First-principles data

Formula, Symmetry, Method, Result
LaIrSi2, Cmcm, r²SCAN, reflectivity (450 nm) 39 %; reflectivity (550 nm) 49 %; reflectivity (633 nm) 49 %; reflectivity (650 nm) 50 %
C10H3Br2Cl2IN2, P1, r²SCAN + SOC, VB spin splitting 47 meV; valence-band linear Rashba/Dresselhaus spin-splitting coefficient 0.20 eV Å; conduction-band spin splitting Δc 2 meV
C6H12PON3, R3m, r²SCAN+rVV10, energy separation between the two highest valence bands 0.00 eV
Na5USe5, C2/m, r²SCAN+rVV10, average net Bader charge per Na atom 0.85 e; average net Bader charge per U atom 2.04 e; average net Bader charge per Se atom -1.26 e